Computed values

Crystal & System & Method & Remark & Result \\
\hline
organosilicate glass (SiCOH) with one methyl group to each Si (modelled as Si22C22O33H66) & reaction Si-O + CH3OH → Si-OCH3 + H-O of one molecule with one Si-O bond, at the bond with the lowest transition state found & r²SCAN on r²SCAN+rVV10 geometries & barely checked against measurements; the glass is a bond-switching model; probably about 0.2 eV too low, to judge by coupled cluster on molecules & activation barrier (from the molecule's lowest state beside the bond) 1.53 eV \\
chlorine-terminated Ge(110) surface & reaction PH3(g) + Cl* → PH2* + HCl(g) (exchange with a surface group; the two bonds swap partners) at a surface Ge atom, periodic surface cell, 1.36 nm² & RPBE//r²SCAN+rVV10 & not checked against measurements; includes the strain of a crowded layer & activation barrier (from the adsorbed state) 2.84 eV; transition-state energy (relative to the separated reactants) 2.87 eV; reverse barrier (from the adsorbed products) 2.65 eV; overall barrier (largest rise from any state to a later one, desorption included) 2.87 eV \\